Calculated properties

YPbPS in P4/mmm, ε$_{biax}$ = +1.2% in the (001) plane by SevenNet-0 (machine-learned potential) (remark: without LO-TO splitting) → highest-frequency Γ mode without LO–TO splitting 206 1/cm
Ge$_{2}$In$_{2}$O$_{5}$ in P-3m1 by rVV10 (remark: without LO-TO splitting) → highest-frequency Γ mode without LO–TO splitting 463 1/cm
hexagonal indium zinc sulfide in P6$_{3}$mc, uniaxial strain ε = -3% along [1-100] by r2SCAN+rVV10 (remark: without LO-TO splitting) → highest-frequency Γ mode without LO–TO splitting 387 1/cm
B2 NiMn, at 10 GPa by PBEsol (remark: without LO-TO splitting) → highest-frequency Γ mode without LO–TO splitting 284 1/cm
palladium diphosphide in C2/c, ε$_{biax}$ = +1.5% in the (001) plane by PBEsol (remark: without LO-TO splitting) → highest-frequency Γ mode without LO–TO splitting 450 1/cm
Fe2P-type dipalladium silicide by PET-OMat-S (machine-learned potential) (remark: without LO-TO splitting) → highest-frequency Γ mode without LO–TO splitting 341 1/cm
Na2H2NCl in Pm by PET-OMat-S (machine-learned potential) (remark: without LO-TO splitting) → highest-frequency Γ mode without LO–TO splitting 3252 1/cm
AgGaSeTe in P4/mmm by PBE (remark: without LO-TO splitting) → highest-frequency Γ mode without LO–TO splitting 149 1/cm
Al3AsSb2 in P3m1, +1.5% biaxial strain in the (11-20) plane by LDA (remark: without LO-TO splitting) → highest-frequency Γ mode without LO–TO splitting 352 1/cm
β-NiZn in Pm-3m by PBE+rVV10L (remark: without LO-TO splitting) → highest-frequency Γ mode without LO–TO splitting 240 1/cm
KLiVF$_{6}$ in F-43m by PET-OMat-S (machine-learned potential) (remark: without LO-TO splitting) → highest-frequency Γ mode without LO–TO splitting 571 1/cm
SnSi3 in P-4m2 by PET-OMat-S (machine-learned potential) (remark: without LO-TO splitting) → highest-frequency Γ mode without LO–TO splitting 445 1/cm
RhCo2 in P-3m1 by PET-OMat-S (machine-learned potential) (remark: without LO-TO splitting) → highest-frequency Γ mode without LO–TO splitting 269 1/cm
nickel ditelluride, two-dimensional crystal by PET-OMat-S (machine-learned potential) (remark: without LO-TO splitting) → highest-frequency Γ mode without LO–TO splitting 230 1/cm
SrHfSb2Te2 in P4mm by PBE (remark: without LO-TO splitting) → highest-frequency Γ mode without LO–TO splitting 142 1/cm
Mg$_{2}$ZnCl$_{6}$ in C2/m by PBE+D3(BJ) (remark: without LO-TO splitting) → highest-frequency Γ mode without LO–TO splitting 327 1/cm